First-principles data

r²SCAN on r²SCAN+rVV10 geometries predicts that a surface O atom (bonded to H and Si, and to Hf of the adsorbate; donating an H bond to O; 0.1 Å below the adsorbate-free surface's top heavy atom) beside the adsorbed product of the step O-HfI3* + H2O → O-HfI2(OH)* + HI (earlier: HfI4 binds at O-H and loses I as HI) on hydroxylated α-cristobalite SiO₂(101) (single silanols, 4.9 OH/nm²) (coverage = 0.61/nm2) (remark: the product may have lower forms) has a Bader atomic charge q(O) in the electronic ground state of -1.48 e and an O Bader charge (core-hole state, incl. hole charge) of -0.90 e.

transition-state theory on r²SCAN+rVV10 predicts that the reaction MoCl5 → MoCl4* + Cl* at a full inhibitor layer of butanethiol (bound by BuSH + OH* → C4H9S* + H2O; 3.1 per nm²) on a-Ta₂O₅ slab with 4.7 surface OH per nm² (at a gas pressure of 10 Pa, in a 1.27 nm² simulation cell) (remark: not checked against measurements; an unconfirmed saddle; one patch of a glass that a learned potential made; other bonds change too; the product can fall back, so it assumes a further step that takes 1 s; the slab has a lower form; with estimated vibrations) has a log10 of the net turnover frequency in s⁻¹ at 250 °C, neglecting competing reactions of -5.2, a log10 of the net turnover frequency in s⁻¹ at 400 °C, neglecting competing reactions of -6.9 and a log10 of the net turnover frequency in s⁻¹ at 550 °C, neglecting competing reactions of -8.0.

a mean-field microkinetic model on r²SCAN+rVV10//rev-vdW-DF2 (worse than guessing on published processes) predicts that the Ti(CH₃CH(CH₃)O)4/SiH₂Cl₂ thermal ALD process for TiSi₂ on Si-terminated TiSi₂(111) (C54 phase) (doses: 10 Pa for 2 s then 100 Pa for 10 s, with 5 s purges) (remark: this model missed its lab check; the model has no sink for the precursor's carbon, so any that stays limits growth; saturation is unsure, as dense layers rebuild the surface; no growth of TiSi2, with solid SiC favoured; that may be false, as this functional puts deposition too far uphill) has a net Si loading per cycle at T = 200 °C of 0.00 atoms/nm², a net Ti loading per cycle at T = 200 °C of 0.00 atoms/nm², a net Si loading per cycle at T = 300 °C of 0.00 atoms/nm², a net Ti loading per cycle at T = 300 °C of 0.00 atoms/nm², a net Si loading per cycle at T = 400 °C of 0.00 atoms/nm² and a net Ti loading per cycle at T = 400 °C of 0.00 atoms/nm².

HISS predicts that tellurium replacing oxygen in monoclinic zirconium dioxide (O site, CN = 4 (Zr), d_avg = 2.21 Å, M = 1 μB (q = +5), 0 μB (q = +4), metastable at q = +4) (remark: it has rearranged away from the named sites; one charge is never the lowest (negative U); an unsure charge correction; such values missed their lab check) has an energy released on relaxing charge state +5 from the equilibrium geometry of charge state +4 to its own of 0.99 eV, a dimensionless Huang–Rhys coupling constant S for the defect relaxing in charge state +5 from its charge +4 geometry of 30, an effective vibrational energy ħΩ of the charge +5 state along the +5/+4 configuration coordinate of 27 meV, an energy released on relaxing charge state +4 from the equilibrium geometry of charge state +5 to its own of 1.01 eV, a dimensionless Huang–Rhys coupling constant S for the defect relaxing in charge state +4 from its charge +5 geometry of 32 and an effective vibrational energy ħΩ of the charge +4 state along the +5/+4 configuration coordinate of 26 meV.